Calculated properties

1. uncovered (111) face of platinum, surface Pt atom (bonded to H and 9 Pt, and to Si of the adsorbate; 0.2 Å above the adsorbate-free surface's top heavy atom) beside reacted SiH(NMe2)3 (split into C6H18N3Si (on Pt) and H (on Pt)), θ = 0.94 nm⁻²: PBEsol ΔSCF on r2SCAN+rVV10 geometries (remark: its lab check passed, but had no case like this; other products may be lower) Pt 4f7/2 core-level binding energy (CLBE, Fermi-level reference, aligned to one measured peak) 71.64 eV, Pt 4f7/2 binding energy shift relative to the substrate peak 0.58 eV